Simulation summary

Compound; Space group; Case; Method; Remark; Result; lab value
corundum-type Ti2O3; No. 167; +0.5% uniaxial deformation along [0001]; DFT (PBEsol); -; mean transverse strain -0.162 %; -
cuprite-type Ag2O; -; biaxial ε∥ = -1.6%, (001) plane; MACE-MPA-0+D3(BJ) (machine-learned potential); -; "energy relative to the unstrained cell 0.180 meV/atom; mean in-plane stress, positive in tension -0.102 GPa"; -
SiC5; No. 156; -; optB88-vdW; -; energy of formation 0.4 eV per atom; -
cesium lead iodide CsPbI3; No. 140; uniaxial ε_[100] = +3.6%, ε⊥ = 0; AM05; -; mean electron mass 0.19 electron masses; -
Ca2PI; R-3m; -; HSE06@PBE; -; calculated smallest direct gap 2.918 eV; -
Mo4SSe5Te2; No. 6; -0.75% uniaxial deformation along [010]; DFT-LDA; -; hole mass (harmonic mean over directions) 1.063 m_e; -
indium gallium oxide InGa3O6; No. 146; biaxial ε∥ = -0.8%, (0001) plane; PET-OMAD-S (machine-learned potential); -; volume 10 Å³ per atom; -
magnesium cadmium zinc oxide MgCdZnO3; No. 8; biaxial ε∥ = +3%, (001) plane; SevenNet-l3i5 (machine-learned potential); -; volume 14 Å³ per atom; -
W2Se3S; -; two-dimensional (2D) nanosheet, under an in-plane biaxial strain of +2%; GFN1-xTB (tight binding); doubtful; hole mass (harmonic mean over directions) 0.759 m_e; -
MgCd2O3; P-3m1; +2% biaxial strain in the (0001) plane, other dimensions held; DFT (PBE); -; "energy relative to the unstrained cell 8.241 meV/atom; mean in-plane stress, positive in tension 5.413 GPa"; -
BaHgSe2; R-3m; -; DFT (r2SCAN); -; elastic constant C44 0.41 GPa; -
Au; No. 139; -; EAM (force field); -; "shear modulus (Hill average) 22.15 GPa; Young's modulus (Hill average) 63.46 GPa; elastic constant C11 160.5 GPa; elastic constant C12 158.8 GPa; elastic constant C13 143.9 GPa; elastic constant C33 193.5 GPa"; "Au (Fm-3m): shear modulus 27.5 GPa; Au (fcc, Fm-3m): Young's modulus 80 GPa (293 K)"
iridium cobalt silicide IrCoSi2; No. 123; -; PET-OMat-S (machine-learned potential); doubtful: it relaxed to a cell whose proportions differ from the given one's by over 8%; "shear modulus (Hill average) 49.10 GPa; Young's modulus (Hill average) 137.0 GPa; elastic constant C11 338.3 GPa; elastic constant C12 133.3 GPa; elastic constant C13 193.9 GPa; elastic constant C33 250.0 GPa"; -
Ir2GeSi; P21/m; -; DFT (PBEsol); -; density of states within about 0.2 eV of the Fermi level 0.507 states/eV per atom; -
GaAl2P2As; Imm2; +3% shear strain between [001] and [100]; DFT (PBE); without LO-TO splitting; top optical phonon 430 cm⁻¹; -
SnCd2Se3; I4/mmm; -; DFT (PBEsol); -; volume 24 Å³ per atom; -